Calculated properties

PET-OMat-S (machine-learned potential) run on zirconium nitride fluoride [F-43m], +0.5% uniaxial strain along [001] finished: strain energy per atom = 0.355 meV/atom, tension-positive uniaxial stress = 1.882 GPa
PBE run on SnGe4 [R3m], -1.2% biaxial strain in the (010) plane finished: strain energy per atom = 3.166 meV/atom, mean in-plane normal stress in the tension-positive convention = -1.473 GPa
PET-MAD-S 1.6+D3(BJ) (machine-learned potential) run on α-silicon nitride, +1.6% biaxial strain in the (11-20) plane finished: strain energy per atom = 7.647 meV/atom, mean in-plane normal stress in the tension-positive convention = 7.301 GPa
PBE run on MgZnO2 [R3m], +2% biaxial strain in the (0001) plane finished: strain energy per atom = 7.185 meV/atom, mean in-plane normal stress in the tension-positive convention = 4.700 GPa
SCC-DFTB (tight binding) run on R8 Si [R-3], -1% uniaxial strain along [0001] finished: strain energy per atom = 0.738 meV/atom, tension-positive uniaxial stress = -1.346 GPa
r2SCAN run on Ba3ZrTi2O9 [Cmm2], +1.6% biaxial strain in the (100) plane, other dimensions held finished: strain energy per atom = 6.427 meV/atom, mean in-plane normal stress in the tension-positive convention = 4.950 GPa
MACE-MPA-0 (machine-learned potential) run on Sr2TiNbO6 [I4/m], -1.5% biaxial strain in the (001) plane finished: strain energy per atom = 5.354 meV/atom, mean in-plane normal stress in the tension-positive convention = -4.503 GPa
PET-OMat-S (machine-learned potential) run on SnGe2Te3 [Cm], -1% biaxial strain in the (100) plane finished: strain energy per atom = 1.774 meV/atom, mean in-plane normal stress in the tension-positive convention = -0.937 GPa
PET-OMat-S (machine-learned potential) run on Fe3Co8Pd [P2/m], -1% biaxial strain in the (010) plane finished: strain energy per atom = 1.164 meV/atom, mean in-plane normal stress in the tension-positive convention = -1.734 GPa
EAM (force field) run on W2Re [Fmmm], +2% biaxial strain in the (001) plane finished: strain energy per atom = 24.79 meV/atom, mean in-plane normal stress in the tension-positive convention = 11.82 GPa
PBEsol run on WTiAl10 [P312], -3% uniaxial strain along [0001] finished: strain energy per atom = 9.129 meV/atom, tension-positive uniaxial stress = -5.798 GPa
PBEsol run on HZO [I4_1/a], +4.5% biaxial strain in the (001) plane finished: strain energy per atom = 74.08 meV/atom, mean in-plane normal stress in the tension-positive convention = 22.37 GPa
GFN1-xTB (tight binding) run on CdGa2O4 [R3m], +1.5% shear strain between [1-100] and [0001] finished: strain energy per atom = 1.287 meV/atom, shear component of the stress tensor = 0.161 GPa
PBEsol run on wurtzite AlP [P63mc], +3% uniaxial strain along [11-20] finished: strain energy per atom = 6.685 meV/atom, tension-positive uniaxial stress = 3.458 GPa
r2SCAN run on RbSn2P3O12 [R-3], +1.6% uniaxial strain along [0001], other dimensions held finished: strain energy per atom = 1.366 meV/atom, tension-positive uniaxial stress = 2.622 GPa
GFN1-xTB (tight binding) run on Ga4P3Sb [Amm2], +1.5% uniaxial strain along [100] finished: strain energy per atom = 1.480 meV/atom, tension-positive uniaxial stress = 1.301 GPa